formula & space group & method & result \\
\hline
K₂RbAgCl₄ & P2/m & PET-MAD-S 1.6 (machine-learned potential) & E_form -1.81 eV/atom \\
AlAgIrNb & P4₂/mmc & PET-OMat-S (machine-learned potential) & elastic stiffness c44 64.72 GPa; VRH Poisson's ratio 0.406; longitudinal sound velocity v_l (polycrystalline) 4.580 km s⁻¹; transverse acoustic velocity v_T in polycrystalline form 1.825 km s⁻¹; Debye temperature derived from elastic moduli 243.0 K \\